{"formula": "BaMg6Ga4", "sg": "P-6m2", "case": "neutral Mg vacancy (12-fold site), 33-atom cell, from the pure elements", "xc": "r2SCAN meta-GGA", "E_f [eV]": 0.64}
{"formula": "MgSb2F8", "case": "neutral Sb vacancy (V_{Sb}) in a sheet, 33-atom cell, from the pure elements", "xc": "HSE06 hybrid DFT", "remark": "doubtful: it includes the strain energy of another functional's geometry", "E_f [eV]": 6.39}
{"formula": "TaWMo2N4", "sg": "P-3m1, No. 164", "case": "neutral H interstitial (H_{i}), 32-atom cell, from the pure elements", "xc": "r2SCAN meta-GGA", "E_f [eV]": 1.55}
{"formula": "PtPd8As2", "sg": "P-1", "case": "neutral Pd vacancy (next to 3 As, 8 Pd and 2 Pt), 33-atom cell, from the pure elements", "xc": "HSE06 hybrid DFT", "remark": "doubtful: it includes the strain energy of another functional's geometry", "E_f [eV]": 1.18}
{"formula": "YZr2Ga9", "sg": "P4/mmm, No. 123", "case": "neutral Ga vacancy (V_{Ga}) (site 3 of 4), 24-atom cell, from the pure elements", "xc": "DFT-LDA", "E_f [eV]": 0.86}
{"formula": "rock-salt LaSb", "case": "neutral H interstitial (H_{i}), 32-atom cell, Sb-rich", "xc": "HSE06 hybrid DFT", "remark": "doubtful: it includes the strain energy of another functional's geometry", "E_f [eV]": 0.99}
{"formula": "Hf4InTe8", "sg": "R-3m, No. 166", "case": "neutral Hf vacancy (V_{Hf}) (site 1 of 2), 26-atom cell, from the pure elements", "xc": "r²SCAN+SOC", "remark": "doubtful: it includes the strain energy of another functional's geometry", "E_f [eV]": 2.16}
{"formula": "LaPdSn", "sg": "P31m, No. 157", "case": "neutral Pd vacancy (V_{Pd}) (next to 3 La and 6 Sn), 27-atom cell, from the pure elements", "xc": "TM", "remark": "doubtful: it includes the strain energy of another functional's geometry", "E_f [eV]": 2.10}
{"formula": "Nb5Fe4Si4", "sg": "I4/m, No. 87", "case": "neutral Fe antisite on the Si site (Fe_{Si}), 26-atom cell, from the pure elements", "xc": "DFT (PBEsol)", "remark": "doubtful: the cells may be in different spin or electronic states, so their differences needn't come from the stated change", "E_f [eV]": 2.40}
{"formula": "Pd3Sn", "sg": "I4/mmm", "case": "neutral H interstitial, 32-atom cell, Pd-rich", "xc": "r²SCAN+SOC", "remark": "doubtful: it includes the strain energy of another functional's geometry", "E_f [eV]": 0.49}
{"formula": "GaAl2Sb3", "sg": "P2, No. 3", "case": "neutral Ga vacancy (V_{Ga}), 24-atom cell, from the pure elements", "xc": "DFT-LDA", "E_f [eV]": 2.43}
{"formula": "CoNi2Cu3Al6", "sg": "Cmmm", "case": "neutral Al-on-Cu antisite (next to 8 Al, 3 Cu and 3 Ni), 24-atom cell, from the pure elements", "xc": "DFT (PBEsol)", "E_f [eV]": 1.10}
{"formula": "SrNiH6", "sg": "R-3m, No. 166", "case": "neutral Sr vacancy (V_{Sr}), 32-atom cell, from the pure elements", "xc": "r2SCAN meta-GGA", "E_f [eV]": 9.13}
{"formula": "Mn2Co3Ni3", "sg": "P4mm", "case": "neutral N interstitial, 32-atom cell, from the pure elements", "xc": "DFT (PBEsol)", "E_f [eV]": -0.17}
{"formula": "PdCu2In", "sg": "P4/mmm, No. 123", "case": "neutral Pd antisite on the In site (Pd_{In}), 32-atom cell, from the pure elements", "xc": "rev-vdW-DF2", "remark": "doubtful: it includes the strain energy of another functional's geometry", "E_f [eV]": -0.27}
{"formula": "Ca2MnPt4Ga3", "sg": "P-4m2, No. 115", "case": "neutral Ca antisite on the Pt site (Ca_{Pt}) (site 2 of 3), 30-atom cell, from the pure elements", "xc": "DFT (PBEsol)", "E_f [eV]": 2.08}
{"formula": "PdAgO3", "sg": "Cmmm, No. 65", "case": "neutral O vacancy (V_{O}) (3-fold site), 30-atom cell, from the pure elements", "xc": "r2SCAN meta-GGA", "E_f [eV]": 1.44}
{"formula": "MgTa3Fe8", "sg": "P3m1, No. 156", "case": "neutral Ta vacancy (V_{Ta}) (next to 12 Fe and 4 Ta), 36-atom cell, from the pure elements", "xc": "DFT (PBEsol)", "remark": "doubtful: the cells may be in different spin or electronic states, so their differences needn't come from the stated change", "E_f [eV]": 3.43}
{"formula": "Mg3Y3Zn2Al", "sg": "P31m, No. 157", "case": "neutral Zn vacancy (V_{Zn}), 27-atom cell, from the pure elements", "xc": "r²SCAN+SOC", "remark": "doubtful: it includes the strain energy of another functional's geometry", "E_f [eV]": 1.76}
{"formula": "Ta2W2S7Te", "sg": "P3m1, No. 156", "case": "neutral S vacancy (V_{S}) (site 5 of 7), 36-atom cell, from the pure elements", "xc": "PET-OMAD-S (machine-learned potential)", "remark": "doubtful: it includes the strain energy of another functional's geometry", "E_f [eV]": 3.30}
{"formula": "Sr4PbSe5", "sg": "I4/m, No. 87", "case": "neutral Pb antisite on the Sr site (Pb_{Sr}), 30-atom cell, from the pure elements", "xc": "DFT-LDA", "remark": "doubtful: it includes the strain energy of another functional's geometry", "E_f [eV]": 3.27}
{"formula": "Pb8Sn2S5Se5", "sg": "P-1", "case": "neutral Sn-on-Pb antisite (site 4 of 4), 40-atom cell, from the pure elements", "xc": "r2SCAN meta-GGA", "remark": "doubtful: the cells may differ in a second way, such as a distortion that only some of them made, so their differences needn't come from the stated change", "E_f [eV]": 0.53}
{"formula": "NaTi5Se8", "sg": "C2/m, No. 12", "case": "neutral Se self-interstitial (Se_{i}), 28-atom cell, from the pure elements", "xc": "r²SCAN-L", "remark": "doubtful: it includes the strain energy of another functional's geometry", "E_f [eV]": 1.04}
{"formula": "TiTa5C3", "sg": "R3, No. 146", "case": "neutral Ta vacancy (V_{Ta}) (site 2 of 3), 36-atom cell, from the pure elements", "xc": "r²SCAN+D3(BJ)", "E_f [eV]": 5.97}
{"formula": "Ta3Nb3AsP5", "sg": "P1, No. 1", "case": "neutral Ta vacancy (V_{Ta}) (next to 2 As and 4 P), 48-atom cell, from the pure elements", "xc": "PET-OMAD-S (machine-learned potential)", "E_f [eV]": 2.95}
{"formula": "YZnGa2", "sg": "P4/mmm, No. 123", "case": "neutral Y self-interstitial (Y_{i}), 32-atom cell, from the pure elements", "xc": "BEEF-vdW", "remark": "doubtful: it includes the strain energy of another functional's geometry", "E_f [eV]": 0.58}
{"formula": "ordered Ta0.2Nb0.8W", "sg": "P4/mmm, No. 123", "case": "neutral Nb antisite on the W site (Nb_{W}) (site 2 of 3), 40-atom cell, from the pure elements", "xc": "r²SCAN+rVV10", "E_f [eV]": 0.18}
{"formula": "Zr3NbAl12", "sg": "P4mm, No. 99", "case": "neutral Zr vacancy (V_{Zr}) (site 1 of 3), 64-atom cell, from the pure elements", "xc": "DFT (PBEsol)", "E_f [eV]": 2.71}
{"formula": "Mn3ZnF8", "sg": "C222, No. 21", "case": "neutral F vacancy (V_{F}) (site 3 of 3), 36-atom cell, from the pure elements", "xc": "r²SCAN+rVV10", "remark": "not the ground state", "E_f [eV]": 5.39}
{"formula": "Hf3ZrC2N2", "sg": "R3m, No. 160", "case": "neutral C vacancy (V_{C}) (next to 6 Hf), 32-atom cell, from the pure elements", "xc": "r2SCAN meta-GGA", "E_f [eV]": 2.50}
{"formula": "CsRb3K2Bi2", "sg": "P3m1, No. 156", "case": "neutral Cs antisite on the K site (Cs_{K}) (next to 3 Bi, 3 Cs and 3 Rb), 32-atom cell, from the pure elements", "xc": "vdW-DF-cx", "remark": "doubtful: it includes the strain energy of another functional's geometry", "E_f [eV]": -0.04}
{"formula": "ordered In0.875Al0.125As", "sg": "R3m, No. 160", "case": "neutral As vacancy (V_{As}) (site 4 of 8), 48-atom cell, from the pure elements", "xc": "r2SCAN meta-GGA", "remark": "doubtful", "E_f [eV]": 2.89}